We ran r2SCAN with half a core hole on an O atom (neighbours Ga at 1.83 Å (which has 4 O), Zn at 1.93 Å (4 O), Zn at 1.94 Å (4 O)) in amorphous multicomponent oxide with In, Ga and Zn cations in a mole ratio of 1:1:4 (defect-free, quenched sample 5, 1 eV broadening, energy scale calibrated to ZnO's measured peak) (remark: not checked against measurements; a learned potential made the glass) and found that its X-ray absorption cross-section σ at O K-edge peak 1 of 3 is 1.15 Mb, its O K-edge XAS intensity at the top of peak 2 of 3 (as a cross section) is 0.74 Mb and its O K-edge XANES intensity at the top of peak 3 of 3 (as a cross section) is 0.52 Mb.
When interstitial-type O defect near the boundary of non-crystalline HfO₂ on non-crystalline In₂O₃ (1.7 Å into the amorphous HfO2 from interface 2, bonded to 2 In + 1 O at charge +2, bonded to 2 Hf + 1 In at charge -2) is calculated with hybrid DFT (HSE06) (remark: one site in one model; shallow levels aren't counted; includes a wider rearrangement of the stack; the defect moves or rebonds away from this site; its depth differs with its charge), the stable charge state at the VBM of amorphous In₂O₃ is 2 e and the q(EF = E_CBM), a-In₂O₃ is -2 e.
When a Cl atom (bonded to W, and to 2 Rh of the surface; Cl-W 2.89 Å, Cl-surface Rh 2.43 to 2.45 Å) of intact adsorbed WOCl4 on Rh(111) (clean surface) (coverage 1.01 per nm²) is calculated with r2SCAN+rVV10 (remark: partly dissociated, with a bond stretched by over 18%; at best metastable, as a reacted form is lower), the height z (z = 0 at the top heavy atom of the adsorbate-free surface) is 2.1 angstrom.
When thermal ALD of W on W(110) from WF6, then CH3CH2I, then H2 (doses: 10 Pa for 2 s then 100 Pa for 10 s then 100 Pa for 10 s, with 5 s purges) is calculated with a mean-field microkinetic model on r2SCAN+rVV10//rev-vdW-DF2 (worse than guessing on published processes) (remark: this model missed its lab check; no growth of W, with solid WC favoured; that may be false, as this functional puts deposition too far uphill), the net growth per cycle (GPC) of W at 100 °C is 0.00 atoms/nm², the net growth per cycle (GPC) of W at 200 °C is 0.00 atoms/nm², the net growth per cycle (GPC) of W at 300 °C is 0.00 atoms/nm² and the net growth per cycle (GPC) of W at 400 °C is 0.043 atoms/nm².
When a Se vacancy near the interface of h-BN on monolayer WSe₂ (1.6 Å into the monolayer WSe2 from interface 1) is calculated with r2SCAN+rVV10 (remark: one site in one model; one charge is only metastable; includes a wider rearrangement of the stack; the same calculation in HSE06 missed its lab check), the energy separation from the monolayer WSe₂ VBM up to the (-1/-2) transition level is 1.77 eV.
When an N atom (bonded to 2 C and Hf, and to Ru of the surface; one of 3 alike) of intact adsorbed Hf(NEt2)4 on Ru(0001) (clean surface) (coverage 0.63 per nm²) is calculated with r2SCAN+rVV10, the smallest bonded N–C distance is 1.46 angstrom, the d_max(N–C) is 1.48 angstrom, the bond length d(N-Hf) is 2.16 angstrom, the bond length between adsorbate N and surface Ru is 2.27 angstrom and the height z (z = 0 at the top heavy atom of the adsorbate-free surface) is 2.4 angstrom.
We ran r2SCAN+rVV10 on rev-vdW-DF2 geometries on an ordered monolayer of the phosphonic acid C4H11O3P (R-PO(OH)2 → RPO3H* + ½ H2, R = butyl) on bare Al(111) (3.63 molecules per nm², 1 per cell) (remark: not checked against measurements; a thicker slab binds a little more weakly) and found that its per-molecule reaction energy ΔEr (from the uncoated surface and gaseous reactant, ΔEr < 0 favorable) is -2.75 eV.
We ran optB88-vdW//rev-vdW-DF2 on the reaction MoO2I2(g) + 2 NH3(g) → Mo(s) + H2(g) + I2(g) + N2(g) + 2 H2O(g) (remark: this method missed its lab check, putting depositions too far uphill) and found that its reaction energy (electronic) is 2.41 eV, its ΔrG at 200 °C, pi = 1 bar for every gas is 0.99 eV, its ΔrG at 300 °C, pi = 1 bar for every gas is 0.75 eV and its ΔrG at 400 °C, pi = 1 bar for every gas is 0.51 eV.